Computed values

compound  system  theory  remark  result
GaMe3 adsorbed on Si(100)-(2×1), with one Cl on each dimer atom  coverage 0.85 per nm², intact  RPBE-D3//r2SCAN+rVV10  not checked against measurements; at best metastable, as a reacted form is lower in r2SCAN+rVV10  adsorption energy, negative when adsorption is favourable -0.31 eV
ZnMe2 adsorbed on amorphous SiO2 with 4.1 OH per nm²  coverage 0.69 per nm², intact  RPBE-D3//r2SCAN+rVV10  the same calculation in r2SCAN+rVV10 missed its lab check; one small patch, and a learned potential made the glass; the surface is metastable, as it has a lower form  adsorption energy, negative when adsorption is favourable -0.64 eV
dicobalt hexacarbonyl tert-butylacetylene adsorbed on chlorinated monoclinic HfO2(-111), with 2.3 terminal Cl and 6.9 bridging Cl per nm²  coverage 0.76 per nm², intact  RPBE-D3//r2SCAN+rVV10  not checked against measurements  adsorption energy, negative when adsorption is favourable -0.74 eV
acetone adsorbed on amorphous Al2O3 with 7.2 OH per nm²  coverage 0.90 per nm², intact  HSE06-D3//r2SCAN+rVV10  not checked against measurements; one small patch, and a learned potential made the glass; the surface is metastable, as it has a lower form  adsorption energy, negative when adsorption is favourable -1.09 eV
SiMeCl3 adsorbed on bare Ru(0001)  coverage 0.99 per nm², intact  rev-vdW-DF2  the same calculation in r2SCAN+rVV10 missed its lab check; at best metastable, as a reacted form is lower in r2SCAN+rVV10  adsorption energy, negative when adsorption is favourable -0.66 eV
AlMe3 adsorbed on amorphous Si3N4 with 4.3 F and 4.3 NH per nm²  coverage 0.86 per nm², intact  RPA@PBEsol//r2SCAN+rVV10  not checked against measurements; one small patch, and a learned potential made the glass; counts from the monomer, though the vapour can be largely dimers; the surface is metastable, as it has a lower form  adsorption energy, negative when adsorption is favourable -0.88 eV
atomic Cl adsorbed on Si-terminated tetragonal MoSi2(112) precovered with 16.9 Si per nm²  1.24 nm² cell  r2SCAN+rVV10//rev-vdW-DF2  the same calculation in rev-vdW-DF2 missed its lab check on clean surfaces; the surface itself rearranges; the layer rearranges into a lower form than its reference; the layer has a lower arrangement that the search missed  surface binding energy of the adsorbate, Eb (negative if bound) -3.97 eV; change in adsorption energy relative to the clean surface (positive = weaker binding) -0.09 eV